Computed values

## RuW3O8 (Immm)
DFT-r2SCAN results
density: 9.814 g/cm³
mean distance to the nearest neighbour: 1.970 Å
lattice constant a: 5.589 Å
lattice constant b: 6.855 Å
lattice constant c: 6.894 Å
mean distance from Ru to its 6 nearest neighbours: 2.034 Å

## BiIn3Se6 (Pm)
PET-OMat-S+D3(BJ) (machine-learned potential) results
formation energy: -0.48 eV/atom

## Al2 B5 N6 P1 (R3m), (0001)-plane biaxial strain: +1.5%
DFT-HSE06 results
calculated smallest direct gap: 2.248 eV
energy relative to the unstrained cell: 6.976 meV/atom
mean in-plane stress, positive in tension: 9.107 GPa

## Mg2PtGaO6 (R3)
DFT-PBEsol results
formation energy: -1.73 eV/atom

## Al2 C1 S1 (P-4m2), pressurized to 6 GPa
DFT (LDA) results
volume: 14.1 Å³/atom

## Ni1 Pd3 W1 (Cm)
SevenNet-0 (machine-learned potential) results
transverse speed of sound in a polycrystal: 1.826 km/s
elastic Debye temperature: 253.0 K

## ordered Cd<sub>0.75</sub>Zn<sub>0.25</sub>Se (I-42m)
MS-B86bl results
volume: 27.8 Å³/atom

## Ga2 In3 P2 Sb3 (C2)
GW (G0W0 from HSE06) results
calculated band gap: 0.96 eV

## GeScSbSe (P3m1)
r²SCAN+D3(BJ) results
calculated smallest direct gap: 1.043 eV

## ordered Sc<sub>0.5</sub>Al<sub>0.5</sub>N (P4/nmm), pressurized to 3 GPa
M08-HX results
calculated band gap: 3.95 eV

## Hf1 N2 W1 (P-6m2)
DFT-r2SCAN results
density of states within about 0.4 eV of the Fermi level: 0.396 states/eV per atom

## Cu3 In1 O6 Sc2 (C2/m)
DFT-r2SCAN results
electron effective mass: 0.73 m_e

## Co2 Ni2 Pd1 (C2/m)
DFT-PBEsol results
mean distance from the Pd site to its 12 nearest neighbours: 2.538 Å

## C1 Mo2 Si1 (P6<sub>3</sub>/mmc), constrained to the Ti<sub>2</sub>CSi lattice
HSE12 results
lowest optical phonon at the zone centre (negative if imaginary): 56.93 cm⁻¹

## W2IrNi (Pmmm)
PBEsol+DMFT results
largest lasting moment of a d shell in the paramagnet: 0.106 μB
largest instantaneous moment of a d shell: 1.063 μB
mass enhancement of the quasiparticles: 1.141

## In3 Ni2 (P-3m1), (11-20)-plane biaxial strain: -1%
DFT-r2SCAN results
lowest optical phonon at the zone centre (negative if imaginary): 112.8 cm⁻¹